First-principles data

Task: estimate the r2SCAN+rVV10 result for HfO2 in the monoclinic P21/c phase, Sc substituting on 6.25% of cation sites and H on 3.12% of anion sites (zero external stress, random alloy modelled by one Hf30Sc2O62H2 SQS).
Answer: effective coordination number of Sc 6.8, mean bond length of Sc 2.143 Å, effective coordination number of Hf 6.7, mean bond length of Hf 2.123 Å, effective coordination number of O 3.5 and mean bond length of O 2.125 Å